First-principles data

Calculations on cubic Tc₂La₂O₇ (Fd3̄m, no. 227) with r2SCAN yield a max. atomic moment of 1.70 μ_B, a magnetisation μ0M of 0.00 T and an energetic preference for ferromagnetism over the lowest-lying alternative ordering of -71 meV per magnetic atom. With r2SCAN+rVV10, we obtain for Si3P4 (P-3m1) a ρ of 2.62 g cm⁻³ and an atomization energy per atom of 4.23 eV per atom. Calculations on Pb2BiInTeSe3 (Pmmm) with r2SCAN+rVV10 yield a mean atomic volume of 29.3 A^3/atom. Calculations on tetragonal GdBaO (P4/nmm, no. 129) with r2SCAN yield a mean atomic volume of 35.0 A^3/atom.